Simulation summary

Task: estimate the bond-order (force field) result for zinc-blende ZnTe (uniaxially strained by +1.5% along [110]).
Answer: strain energy per atom 1.067 meV per atom and σ (uniaxial, tension positive) 0.816 GPa

Q: What does PBEsol give for orthorhombic AlInAsP (space group Pmm2) (uniaxially strained by -1% along [100])?
A: The strain energy per atom is 0.729 meV per atom and the σ (uniaxial, tension positive) is -0.969 GPa.

Task: estimate the PET-OMat-S (machine-learned potential) result for monoclinic copper lead oxide (Cu₂PbO₂) (space group C2/c) (ε_biax = -1.5% in the (001) plane).
Answer: strain energy per atom 1.657 meV per atom and direction-averaged in-plane stress σip (positive for tension) -1.074 GPa

Task: estimate the LDA result for monoclinic NaHS (space group P2₁/m) ([001], [010] shear strain component = +3.6%).
Answer: strain energy per atom 0.594 meV per atom and stress in shear 0.340 GPa